Computed values

We ran HSE06 + spin-orbit coupling on mobile holes (h⁺) in Bi₃AsTe₆ in #160 and found that its Seebeck coefficient at room temperature and a carrier concentration of 1e+21 cm⁻³ is 25 μV/K. When mobile holes (h⁺) in In₄Se₃ in #58 is calculated with r²SCAN + spin-orbit coupling (remark: The undoped crystal's own electrons and holes change the coefficient by 10 μV/K or more up to 10¹⁸ per cm³ at 600 K and up to 10¹⁹ at 900 K, and the second set's often at heavier doping and lower temperature too. Those values, of which some even have their sign reversed, hang on the gap, and on giving electrons and holes the same relaxation time. r2SCAN usually makes a gap too narrow. HSE06 gives these bands a gap of 0.59 eV), the Seebeck coefficient at room temperature and a carrier concentration of 1e+21 cm⁻³ is 11 μV/K. When mobile holes (h⁺) in Na₂BeB₂O₅ in #15 is calculated with HSE06 + spin-orbit coupling (remark: The holes are so heavy that they may hop rather than move in bands, which the calculation assumes), the Seebeck coefficient at room temperature and a carrier concentration of 1e+18 cm⁻³ is 792 μV/K, the Seebeck coefficient at room temperature and a carrier concentration of 1e+19 cm⁻³ is 593 μV/K, the Seebeck coefficient at room temperature and a carrier concentration of 1e+20 cm⁻³ is 395 μV/K and the Seebeck coefficient at room temperature and a carrier concentration of 1e+21 cm⁻³ is 199 μV/K. We ran r²SCAN + spin-orbit coupling on mobile holes (h⁺) in Mg₅Te₄Se in #156 and found that its Seebeck coefficient at room temperature and a carrier concentration of 1e+18 cm⁻³ is 386 μV/K, its Seebeck coefficient at room temperature and a carrier concentration of 1e+19 cm⁻³ is 191 μV/K, its Seebeck coefficient at room temperature and a carrier concentration of 1e+20 cm⁻³ is 75 μV/K and its Seebeck coefficient at room temperature and a carrier concentration of 1e+21 cm⁻³ is 44 μV/K.